r2SCAN+rVV10 gives Tl3InNp2S6 (space group No. 12) a plasma frequency ωp of 0.25 eV, an RMS Fermi velocity of 1.88 ×10⁵ m/s, a minimum plasma frequency of 0.11 eV, a highest plasma frequency ωp in any direction of 0.30 eV and a spin polarisation of the current of 100 %.
r2SCAN predicts that La3Rh2PdSn3 (space group P-62m) has a plasma frequency ωp of 2.95 eV, an RMS Fermi velocity of 3.97 ×10⁵ m/s, a product of electrical resistivity ρ and carrier mean free path λ of 24.3 ×10⁻¹⁶ Ω m², a minimum plasma frequency of 2.41 eV, a highest plasma frequency ωp in any direction of 3.82 eV and a ρ0λ along the best axis of 15.3 ×10⁻¹⁶ Ω m².
r2SCAN predicts that AgPd2Te2 (space group C2/m) has a plasma frequency ωp of 5.19 eV, an RMS Fermi velocity of 5.59 ×10⁵ m/s, a product of electrical resistivity ρ and carrier mean free path λ of 11.3 ×10⁻¹⁶ Ω m², a minimum plasma frequency of 5.01 eV, a highest plasma frequency ωp in any direction of 5.52 eV and a ρ0λ along the best axis of 11.2 ×10⁻¹⁶ Ω m².
r2SCAN predicts that Y6GeS4 (space group Cmcm) has a plasma frequency ωp of 2.22 eV, an RMS Fermi velocity of 3.26 ×10⁵ m/s, a product of electrical resistivity ρ and carrier mean free path λ of 36.5 ×10⁻¹⁶ Ω m², a minimum plasma frequency of 1.73 eV, a highest plasma frequency ωp in any direction of 2.53 eV and a ρ0λ along the best axis of 29.6 ×10⁻¹⁶ Ω m².
r2SCAN predicts that Pt3AgB (space group Imm2) has a plasma frequency ωp of 5.76 eV, an RMS Fermi velocity of 7.85 ×10⁵ m/s, a product of electrical resistivity ρ and carrier mean free path λ of 12.1 ×10⁻¹⁶ Ω m², a minimum plasma frequency of 4.54 eV, a highest plasma frequency ωp in any direction of 7.46 eV and a ρ0λ along the best axis of 6.84 ×10⁻¹⁶ Ω m².
r2SCAN predicts that YAgSi (space group No. 62) has a plasma frequency ωp of 1.46 eV, an RMS Fermi velocity of 3.69 ×10⁵ m/s, a product of electrical resistivity ρ and carrier mean free path λ of 90.7 ×10⁻¹⁶ Ω m², a minimum plasma frequency of 0.88 eV, a highest plasma frequency ωp in any direction of 1.88 eV and a ρ0λ along the best axis of 56.3 ×10⁻¹⁶ Ω m².
r2SCAN gives Zr2O (space group P42/mnm) a plasma frequency ωp of 3.95 eV, an RMS Fermi velocity of 4.61 ×10⁵ m/s, a product of electrical resistivity ρ and carrier mean free path λ of 14.9 ×10⁻¹⁶ Ω m², a minimum plasma frequency of 3.94 eV, a highest plasma frequency ωp in any direction of 3.98 eV and a ρ0λ along the best axis of 14.4 ×10⁻¹⁶ Ω m².
r2SCAN gives Zr3CoNiAuAl3 (space group P-6) a plasma frequency ωp of 2.33 eV, an RMS Fermi velocity of 3.26 ×10⁵ m/s, a product of electrical resistivity ρ and carrier mean free path λ of 31.4 ×10⁻¹⁶ Ω m², a minimum plasma frequency of 0.72 eV, a highest plasma frequency ωp in any direction of 3.91 eV and a ρ0λ along the best axis of 11.4 ×10⁻¹⁶ Ω m².
r2SCAN+rVV10 predicts that SrPdBi (space group No. 187) has a plasma frequency ωp of 4.56 eV, an RMS Fermi velocity of 7.01 ×10⁵ m/s, a product of electrical resistivity ρ and carrier mean free path λ of 17.1 ×10⁻¹⁶ Ω m², a minimum plasma frequency of 4.37 eV, a highest plasma frequency ωp in any direction of 4.92 eV and a ρ0λ along the best axis of 13.3 ×10⁻¹⁶ Ω m².
r2SCAN gives BaCaZn (space group I4mm) a plasma frequency ωp of 3.25 eV, an RMS Fermi velocity of 4.68 ×10⁵ m/s, a product of electrical resistivity ρ and carrier mean free path λ of 23.6 ×10⁻¹⁶ Ω m², a minimum plasma frequency of 2.87 eV, a highest plasma frequency ωp in any direction of 3.42 eV and a ρ0λ along the best axis of 20.9 ×10⁻¹⁶ Ω m².
r2SCAN predicts that La2IrAgAu (space group No. 129) has a plasma frequency ωp of 3.82 eV, an RMS Fermi velocity of 5.14 ×10⁵ m/s, a product of electrical resistivity ρ and carrier mean free path λ of 18.7 ×10⁻¹⁶ Ω m², a minimum plasma frequency of 2.59 eV, a highest plasma frequency ωp in any direction of 4.30 eV and a ρ0λ along the best axis of 15.2 ×10⁻¹⁶ Ω m².
r2SCAN+rVV10 gives YAuSnTe3 (space group No. 63) a plasma frequency ωp of 0.26 eV, an RMS Fermi velocity of 2.22 ×10⁵ m/s, a minimum plasma frequency of 0.23 eV and a highest plasma frequency ωp in any direction of 0.31 eV.
r2SCAN gives Pd3Au2Sn2 (space group No. 12) a plasma frequency ωp of 5.95 eV, an RMS Fermi velocity of 8.20 ×10⁵ m/s, a product of electrical resistivity ρ and carrier mean free path λ of 12.4 ×10⁻¹⁶ Ω m², a minimum plasma frequency of 4.79 eV, a highest plasma frequency ωp in any direction of 6.88 eV and a ρ0λ along the best axis of 9.55 ×10⁻¹⁶ Ω m².
r2SCAN gives YMgSn (space group No. 189) a plasma frequency ωp of 1.87 eV, an RMS Fermi velocity of 2.64 ×10⁵ m/s, a product of electrical resistivity ρ and carrier mean free path λ of 42.0 ×10⁻¹⁶ Ω m², a minimum plasma frequency of 1.66 eV, a highest plasma frequency ωp in any direction of 2.24 eV and a ρ0λ along the best axis of 32.6 ×10⁻¹⁶ Ω m².
r2SCAN+rVV10 gives Bi2Cu2InO4Se2 (space group No. 139) a plasma frequency ωp of 1.84 eV, an RMS Fermi velocity of 3.36 ×10⁵ m/s, a product of electrical resistivity ρ and carrier mean free path λ of 50.0 ×10⁻¹⁶ Ω m², a minimum plasma frequency of 0.30 eV, a highest plasma frequency ωp in any direction of 2.24 eV and a ρ0λ along the best axis of 33.7 ×10⁻¹⁶ Ω m².
r2SCAN+rVV10 gives AuBi (space group No. 194) a plasma frequency ωp of 8.36 eV, an RMS Fermi velocity of 13.1 ×10⁵ m/s, a product of electrical resistivity ρ and carrier mean free path λ of 9.70 ×10⁻¹⁶ Ω m², a minimum plasma frequency of 8.14 eV, a highest plasma frequency ωp in any direction of 8.47 eV and a ρ0λ along the best axis of 9.52 ×10⁻¹⁶ Ω m².
r2SCAN predicts that LuTiGe (space group No. 129) has a plasma frequency ωp of 2.85 eV, an RMS Fermi velocity of 3.90 ×10⁵ m/s, a product of electrical resistivity ρ and carrier mean free path λ of 25.2 ×10⁻¹⁶ Ω m², a minimum plasma frequency of 1.62 eV, a highest plasma frequency ωp in any direction of 3.30 eV and a ρ0λ along the best axis of 19.4 ×10⁻¹⁶ Ω m².
r2SCAN predicts that Cu3Al (space group No. 194) has a plasma frequency ωp of 8.08 eV, an RMS Fermi velocity of 9.98 ×10⁵ m/s, a product of electrical resistivity ρ and carrier mean free path λ of 8.01 ×10⁻¹⁶ Ω m², a minimum plasma frequency of 7.53 eV, a highest plasma frequency ωp in any direction of 9.08 eV and a ρ0λ along the best axis of 6.60 ×10⁻¹⁶ Ω m².
r2SCAN gives Zr4CoN2 (space group No. 63) a plasma frequency ωp of 2.50 eV, an RMS Fermi velocity of 2.92 ×10⁵ m/s, a product of electrical resistivity ρ and carrier mean free path λ of 25.2 ×10⁻¹⁶ Ω m², a minimum plasma frequency of 1.39 eV, a highest plasma frequency ωp in any direction of 3.28 eV and a ρ0λ along the best axis of 15.9 ×10⁻¹⁶ Ω m².
r2SCAN predicts that Mg3AuN (space group No. 221) has a plasma frequency ωp of 5.13 eV, an RMS Fermi velocity of 7.74 ×10⁵ m/s and a product of electrical resistivity ρ and carrier mean free path λ of 15.4 ×10⁻¹⁶ Ω m².
r2SCAN gives ZrTaNb2 (space group Fm-3m) a plasma frequency ωp of 7.53 eV, an RMS Fermi velocity of 5.02 ×10⁵ m/s and a product of electrical resistivity ρ and carrier mean free path λ of 4.69 ×10⁻¹⁶ Ω m².
r2SCAN+rVV10 gives Zr4Te5Se (space group C2/m) a plasma frequency ωp of 2.48 eV, an RMS Fermi velocity of 4.50 ×10⁵ m/s, a product of electrical resistivity ρ and carrier mean free path λ of 38.3 ×10⁻¹⁶ Ω m², a minimum plasma frequency of 1.02 eV, a highest plasma frequency ωp in any direction of 3.65 eV and a ρ0λ along the best axis of 18.8 ×10⁻¹⁶ Ω m².
r2SCAN+rVV10 predicts that Sc5HfSb6 (space group No. 12) has a plasma frequency ωp of 3.29 eV, an RMS Fermi velocity of 6.59 ×10⁵ m/s, a product of electrical resistivity ρ and carrier mean free path λ of 30.4 ×10⁻¹⁶ Ω m², a minimum plasma frequency of 3.24 eV, a highest plasma frequency ωp in any direction of 3.34 eV and a ρ0λ along the best axis of 29.3 ×10⁻¹⁶ Ω m².
r2SCAN+rVV10 gives AgSe4 (space group P21/c) a plasma frequency ωp of 2.83 eV, an RMS Fermi velocity of 5.81 ×10⁵ m/s, a product of electrical resistivity ρ and carrier mean free path λ of 36.7 ×10⁻¹⁶ Ω m², a minimum plasma frequency of 1.85 eV, a highest plasma frequency ωp in any direction of 3.67 eV and a ρ0λ along the best axis of 23.6 ×10⁻¹⁶ Ω m².